Relaxed structures from a DFT study of N on O's site near the interface of amorphous Al2O3 on amorphous InGaZnO4

They can include metastable forms and reference structures, such as a clean host or a free molecule. Learned potentials proposed many of the starting structures, and made any amorphous part.

A periodic cell (Al104Ga40In40NO315Zn40, charge +2, net moment 1 μB), relaxed in HSE06:
540
Lattice="11 11 0 -11 11 0 0 0 25.6374" pbc="T T T"
O 0.27 21.066 0.149
Ga -2.649 3.691 0.22
O 7.567 9.47 0.234
O 0.265 9.87 0.229
O -3.415 9.444 0.252
Ga -2.672 14.684 0.268
In 2.58 14.922 0.503
In 2.669 3.897 0.586
O 5.693 7.178 0.635
Zn 6.808 11.204 0.632
Zn -7.404 11.469 0.65
O -5.308 7.189 0.672
Zn -4.074 11.209 0.72
Zn 3.571 11.484 0.684
In -1.575 9.021 1.043
O -1.948 16.262 0.968
In -0.016 6.023 1.128
In -7.437 7.532 1.084
In 3.592 7.516 1.076
O 1.387 7.627 1.096
Ga -5.297 16.302 1.089
Ga 5.673 16.286 1.067
In -0.001 17.123 1.11
O 1.354 18.782 1.098
In -1.586 20.126 1.06
O -1.979 5.216 1.168
O -5.221 14.187 1.218
O 5.802 14.195 1.16
O 3.858 5.396 1.327
O 3.815 16.405 1.283
O -1.906 2.566 1.539
Zn -0.002 2.645 1.498
O 3.319 9.714 1.573
O 3.075 13.171 1.641
O -1.954 13.644 1.633
Zn -0.044 13.851 1.622
O -7.711 9.831 1.683
O 0.368 11.921 1.733
O -7.777 13.105 1.749
Zn 1.451 9.591 1.81
Zn -9.602 9.796 1.778
O 0.932 15.422 2.144
O 0.985 4.263 2.161
O 5.572 11.273 2.161
O 0.751 1.019 2.375
O -5.272 11.218 2.351
O -1.393 18.461 2.447
O -1.288 7.478 2.498
O -2.206 10.527 2.494
Ga 5.677 13.05 2.529
O 8.884 10.56 2.556
Ga -5.495 13.021 2.553
O -4.538 16.594 2.838
Zn -2.525 16.685 2.798
O -4.623 5.531 2.856
Zn -2.562 5.83 2.947
O -6.68 7.707 3.087
O 4.425 7.69 3.098
Ga -0.627 11.248 3.111
Ga 10.401 11.22 3.335
Ga -8.716 12.678 3.31
Zn -2.281 2.8 3.38
In 4.319 9.865 3.434
Ga 2.825 12.963 3.433
O 0.419 9.668 3.474
Zn -2.225 13.801 3.517
O 0.363 20.579 3.457
O 1.146 6.595 3.649
In -6.793 9.854 3.566
O 1.085 17.634 3.619
O 7.067 12.943 3.755
O -4.005 13.008 3.77
Ga 1.467 4.769 3.902
Ga -0.167 7.881 3.908
O 4.57 13.636 3.909
Ga 1.333 15.796 3.944
Ga -0.307 18.812 3.875
O -6.735 13.539 3.961
Zn 5.012 15.641 3.983
O 2.913 11.29 4.118
Zn -5.862 15.822 4.077
Zn 2.976 7.055 4.236
In -3.543 10.821 4.155
O -1.675 15.518 4.185
Zn 2.911 18.018 4.239
In -4.945 7.341 4.276
In 6.188 7.435 4.317
In 7.559 10.94 4.327
O 1.592 13.932 4.337
O -1.647 4.327 4.367
O 6.122 9.489 4.378
O -8.204 11.263 4.427
O 1.557 2.905 4.484
O 3.292 5.092 4.474
O -5.002 9.422 4.52
O -0.986 12.416 4.487
O 3.209 16.105 4.548
O -1.114 1.407 4.628
O -3.022 6.839 4.849
Zn 1.631 10.098 5.021
O 3.018 8.767 5.107
O -2.952 18.026 5.087
O -7.985 8.707 5.168
Zn 1.347 20.621 5.16
N -6.56 13.356 5.283
Zn -0.253 3.197 5.393
O -4.537 15.26 5.398
O -2.131 9.969 5.498
Ga -4.648 13.445 5.516
Ga 5.725 13.354 5.505
O 6.195 15.161 5.521
O -0.246 7.995 5.694
O 8.906 10.073 5.677
Zn 0.128 13.851 5.678
O -0.185 19.087 5.665
O 0.967 4.818 5.931
In -2.815 5.018 5.927
O 0.855 15.864 5.86
In -2.56 16.112 5.942
O -5.862 6.77 6.096
O 5.144 6.791 6.069
O -3.825 11.948 6.096
O 6.759 11.96 6.069
In 2.82 3.8 6.202
In 2.79 14.975 6.354
Zn -8.098 11.633 6.452
In -2.173 8.178 6.611
In -1.293 11.487 6.602
O 4.162 13.264 6.572
Zn 0.396 6.465 6.724
O -10.081 10.658 6.749
O 0.86 10.701 6.704
In 9.93 11.521 6.72
Zn 0.434 17.53 6.738
In -2.155 19.261 6.728
In -7.003 8.248 6.94
In 3.945 8.257 6.911
Zn 2.759 11.874 7.082
O -1.251 13.557 7.078
O -0.825 2.571 7.163
O 1.511 13.492 7.178
O -1.559 6.203 7.284
O -6.71 10.414 7.263
O 4.243 10.356 7.273
Zn 5.652 16.332 7.399
Zn -5.267 16.355 7.382
O -1.452 17.295 7.388
O 1.839 7.637 7.59
O -8.548 13.206 7.564
O -6.764 15.17 7.629
O 1.839 18.674 7.621
O -3.896 8.723 7.684
In -4.45 10.772 7.716
O -3.466 15.457 7.738
O -3.498 4.367 7.787
O 7.129 8.825 7.84
In 6.488 10.836 7.767
Ga 0.878 9.244 7.86
O 3.996 15.451 7.971
Ga 0.922 20.293 8.015
O -0.811 8.821 8.442
O -2.466 11.377 8.392
O 8.575 11.476 8.356
O -5.022 12.866 8.446
In -2.963 13.547 8.526
Ga 4.42 13.681 8.54
O -0.8 19.91 8.52
Ga -6.822 13.566 8.607
In 8.142 13.551 8.578
O 6.106 12.894 8.678
In 0.426 2.926 8.828
In 0.251 13.984 8.804
Zn -2.333 5.479 8.979
O -6.689 8.302 9.001
O 4.255 8.305 9.017
Zn -2.362 16.505 9.011
O 3.357 12.129 9.079
Ga -6.961 10.171 9.189
Ga 3.933 10.197 9.153
O -5.05 6.062 9.262
O 5.9 6.08 9.261
O 2.01 9.729 9.309
O -8.912 9.694 9.39
O 0.15 0.98 9.506
O -0.009 12.069 9.55
O -1.448 3.779 9.637
Zn 2.285 7.588 9.571
In -4.584 8.094 9.577
In 6.329 8.122 9.635
O -7.275 11.972 9.62
O -1.544 14.794 9.637
Zn 2.29 18.563 9.593
O -5.088 10.272 9.754
O 5.718 10.389 9.823
O 1.736 3.902 10.016
O 1.641 14.914 10.015
Ga -0.982 7.931 10.072
Zn 1.702 11.478 10.094
Ga -1.002 18.931 10.108
O -2.636 7.04 10.178
Zn -9.133 11.44 10.192
O -2.661 18.061 10.203
O -6.529 14.461 10.319
Ga 4.742 5.294 10.423
O 0.507 6.932 10.404
In -1.638 11.205 10.42
In 9.501 11.214 10.441
O 4.5 14.424 10.361
Ga 4.725 16.282 10.373
O 0.489 17.935 10.412
Zn -5.076 12.25 10.451
Zn 6.092 12.294 10.57
O -3.108 12.715 10.611
O 8.031 12.68 10.672
O 3.238 6.421 10.772
O 3.255 17.425 10.766
Ga 2.847 14.04 11.177
Ga 2.896 3.027 11.263
O -1.246 9.359 11.266
O -1.236 20.365 11.301
In 1.218 5.359 11.632
In 1.163 16.324 11.616
In -1.805 3.046 11.715
O 2.176 12.419 11.675
In -1.879 14.009 11.704
O 3.393 9.357 11.843
O -8.838 12.454 11.763
O -7.585 9.361 11.87
O -5.549 5.912 12.03
Zn -3.479 6.347 11.966
Ga -6.747 7.514 11.996
Ga 4.23 7.528 11.992
O -5.084 8.46 12.011
O 5.909 8.474 11.974
Zn -3.453 17.361 11.983
O 5.455 5.938 12.056
O -0.01 3.709 12.298
O -5.744 12.206 12.254
O 5.246 12.218 12.26
O -0.075 14.676 12.292
Zn -5.98 10.323 12.448
Zn 5.008 10.329 12.388
O -0.898 1.032 12.532
O -2.878 4.622 12.451
O -0.934 12.017 12.505
O 2.814 15.254 12.528
O -2.894 15.628 12.453
O 2.854 4.283 12.557
Ga 0.879 12.26 12.948
Ga 0.892 1.244 13.024
Ga -1.197 8.922 13.075
Ga -1.189 19.933 13.109
O -2.692 7.772 13.225
O -2.698 18.795 13.237
Ga -8.706 9.101 13.33
Ga 2.276 9.117 13.311
O 0.541 8.27 13.418
Zn 4.346 15.886 13.436
O 0.546 19.273 13.431
Zn 4.378 4.91 13.475
O 3.264 7.363 13.52
O 3.267 18.35 13.519
O 0.561 16.617 13.645
O 0.609 5.62 13.672
Ga -5.022 13.019 13.682
Ga 5.96 13.034 13.698
Ga -4.306 8.442 13.799
Ga 6.683 8.457 13.794
O -3.164 13.209 13.757
O 7.82 13.205 13.782
O -9.502 10.737 13.893
O 1.476 10.753 13.853
O -5.114 14.818 14.027
O 5.881 14.834 14.022
Al 0.06 4.015 14.103
Al -3.256 4.09 14.088
O -4.732 10.196 14.103
O 6.251 10.206 14.085
Al 0.032 15.004 14.088
Al -3.264 15.099 14.091
O 0.82 13.42 14.332
O 0.85 2.443 14.364
O -1.497 9.976 14.545
O 9.511 9.989 14.578
Al 0.645 6.997 14.668
Al 0.637 17.98 14.658
In -1.686 12.086 14.766
In 9.297 12.095 14.795
O -1.573 3.838 14.868
O -1.593 14.855 14.872
O -3.544 5.596 15.068
O -7.909 9.235 15.113
O 3.069 9.251 15.096
O -3.556 16.615 15.066
O -5.269 7.611 15.243
O 5.729 7.634 15.242
Al -7.367 7.508 15.33
Al 3.629 7.53 15.331
O 4.126 5.713 15.358
O -5.652 12.466 15.378
O 5.329 12.466 15.377
O 4.12 16.695 15.351
O -0.81 7.26 15.607
Al -9.077 10.448 15.631
Al 1.888 10.457 15.597
O -0.81 18.264 15.609
Al -4.805 10.944 15.697
Al 6.181 10.946 15.686
O 1.965 17.772 15.749
O 3.059 3.399 15.805
Al -5.183 5.708 15.843
O 1.972 6.784 15.761
O 3.048 14.39 15.789
Al -5.183 16.736 15.865
Al -1.192 9.002 16.02
O 0.665 15.258 16.029
Al -1.178 20.003 16.049
Al 1.385 2.516 16.088
O 0.671 4.259 16.072
Al 2.451 5.052 16.077
Al -2.364 6.506 16.072
Al 1.369 13.513 16.061
Al 2.444 16.042 16.072
Al -2.368 17.516 16.069
O -3.154 11.326 16.217
O 7.825 11.331 16.231
O -2.825 8.271 16.345
O -8.771 11.999 16.308
O 2.204 11.994 16.29
O 8.18 8.28 16.358
O 0.435 9.688 16.36
Al -6.396 13.784 16.389
Al 4.584 13.778 16.391
O 0.455 20.687 16.375
O -0.505 1.875 16.492
O -0.515 12.883 16.475
Al -1.203 3.579 16.689
Al -1.214 14.583 16.678
O -5.477 9.76 16.806
O 5.524 9.773 16.81
O -5.264 15.134 16.787
O 5.731 15.117 16.787
Al -4.496 8.228 16.935
Al 6.509 8.246 16.949
O -2.068 5.158 17.215
O -2.08 16.169 17.214
O -7.054 7.669 17.292
O 3.953 7.684 17.287
O -2.941 13.834 17.256
O 8.063 13.834 17.262
O -4.339 6.4 17.377
O -4.349 17.422 17.387
Al -3.731 4.354 17.634
Al -3.73 15.348 17.637
O -8.28 10.182 17.714
O 2.709 10.178 17.704
O 2.511 5.212 17.847
Al -6.826 9.316 17.841
Al 4.169 9.331 17.84
Al -3.088 12.169 17.768
Al 7.897 12.176 17.781
O 2.501 16.21 17.844
O 4.265 12.933 17.89
O -6.703 12.959 17.904
O 1.519 13.586 18.041
O 1.528 2.574 18.071
Al 0.968 9.593 18.071
Al -8.35 12.067 18.134
Al 2.609 12.052 18.121
Al 0.977 20.599 18.078
Al 2.717 6.883 18.31
Al 2.714 17.877 18.323
O -0.675 3.514 18.517
O 1.361 7.953 18.537
O -0.682 14.533 18.497
Al 1.147 4.315 18.635
O -0.812 9.104 18.569
O -4.511 11.552 18.622
O 6.477 11.56 18.647
Al -0.123 12.802 18.644
Al 1.145 15.307 18.646
O 1.377 18.975 18.584
O -0.817 20.099 18.552
Al -0.113 1.79 18.662
O -4.265 8.507 18.711
O 6.734 8.519 18.728
O 0.853 11.214 18.831
O -1.682 11.831 18.767
O 9.314 11.831 18.776
O 0.113 5.749 18.912
O -10.145 11.202 18.87
O 0.12 16.762 18.901
Al -1.548 5.053 19.241
Al -3.789 6.803 19.154
Al -1.546 16.07 19.217
Al -3.796 17.805 19.163
O -3.539 4.772 19.344
O -2.055 6.842 19.347
Al -0.305 7.45 19.272
O -3.543 15.773 19.343
O -2.057 17.855 19.345
Al -0.302 18.451 19.285
Al -5.865 12.543 19.44
Al 5.082 12.531 19.427
O -6.457 9.358 19.629
O 4.542 9.381 19.626
Al 9.475 10.303 19.634
Al -1.516 10.313 19.652
Al -4.614 9.984 19.77
Al 6.372 10.001 19.784
O 3.461 6.747 19.919
O -7.634 11.911 19.862
O 3.345 11.897 19.864
O 3.448 17.747 19.934
O 1.894 4.253 20.326
O 1.881 15.24 20.338
O -5.055 6.424 20.35
O 5.953 6.416 20.375
O 0.448 12.923 20.442
O -5.018 13.83 20.445
O 5.917 13.876 20.372
O 0.475 1.894 20.519
O -3.008 10.163 20.489
O 7.997 10.158 20.505
Al -6.166 7.783 20.736
Al 4.821 7.78 20.718
Al 0.951 11.204 20.721
O 2.05 9.764 20.842
Al -10.032 11.201 20.751
Al -4.847 15.646 20.8
Al 6.133 15.676 20.783
Al -7.192 10.516 20.913
Al 3.722 10.481 20.92
O -5.407 11.382 20.851
O 5.596 11.413 20.888
O -1.24 15.725 20.948
O -1.23 4.665 20.961
Al 2.953 5.494 21.047
O 0.116 7.488 20.989
O -8.902 9.836 20.965
Al 2.943 16.481 21.047
O 0.123 18.488 21.01
O -0.575 10.384 21.094
O -0.541 21.357 21.063
O 6.143 8.825 21.449
Al 1.328 3.039 21.469
O -4.823 8.817 21.46
Al 1.305 13.996 21.472
O 4.367 4.581 21.646
O 4.367 15.601 21.648
Al 6.519 12.795 21.7
Al 0.048 5.79 21.8
Al 1.652 8.172 21.767
Al -4.407 12.686 21.797
Al 0.056 16.772 21.818
Al 1.692 19.144 21.785
O -7.396 8.191 22.019
O 3.598 8.22 21.999
O 1.819 6.281 22.141
Al -3.401 9.621 22.116
Al 7.567 9.559 22.101
O -2.742 13.337 22.226
O 8.181 13.314 22.22
O 1.818 17.262 22.154
O -3.835 4.852 22.301
O -3.811 15.846 22.321
Al -2.148 4.19 22.424
O -8.281 13.413 22.447
Al -2.126 15.17 22.389
O 0.996 11.469 22.534
O 2.689 13.45 22.5
O 0.482 3.978 22.649
O 0.434 14.963 22.625
O -7.048 10.906 22.72
O 3.852 10.92 22.718
O -10.064 11.426 22.795
Al -0.515 21.03 22.781
Al -0.395 10.235 22.875
Al -6.856 14.367 22.917
Al 4.12 14.388 22.915
O -1.989 19.909 22.882
O -1.224 5.991 23.026
O -1.952 9.078 22.99
O -3.968 11.122 22.998
O 7.054 11.05 23.069
O -5.391 13.396 23.128
O 5.584 13.402 23.086
O -1.191 16.893 23.126
Al -8.422 11.823 23.249
O 0.76 8.85 23.272
Al 2.465 11.845 23.31
O 0.741 19.8 23.265
O 5.027 6.419 23.615
Al -6.836 7.911 23.647
Al 4.14 7.883 23.623
Al -4.412 5.745 23.731
O -5.956 6.446 23.651
Al -5.589 10.82 23.734
Al 5.332 10.808 23.68
Al 8.347 12.312 23.693
Al -4.434 16.72 23.739
Al -1.72 7.466 23.75
Al -2.328 12.669 23.837
Al -1.74 18.385 23.797
O 9.775 11.302 23.952
O -1.714 3.68 24.178
O -3.405 7.144 24.219
O -5.609 9.122 24.249
O 5.37 9.109 24.217
O -1.013 11.505 24.179
O -1.686 14.494 24.176
O -3.426 18.112 24.238
Al 0.068 3.8 24.312
Al 0.097 14.907 24.319
Al 0.454 0.61 24.746
O -6.956 14.43 24.692
O 4.053 14.481 24.676
O 2.83 8.023 24.758
O 2.844 19.104 24.776
O -8.732 11.564 24.914
Al 1.042 8.358 24.999
O 2.144 11.509 24.969
Al -5.279 13.636 25.037
Al 5.693 13.643 25.006
Al 1.045 19.426 25.011
O -4.304 4.591 25.117
O 5.152 11.804 25.135
O 7.465 12.91 25.125
O -4.331 15.559 25.129
O 0.365 2.308 25.219
O -0.721 7.608 25.218
Al -4.436 8.197 25.209
Al 6.554 8.21 25.195
O -5.76 11.786 25.224
O -3.494 12.946 25.18
O 1.02 16.113 25.191
O -0.747 18.733 25.23
O 1.018 4.903 25.274
O 0.562 13.548 25.339
Al 0.434 11.716 25.496
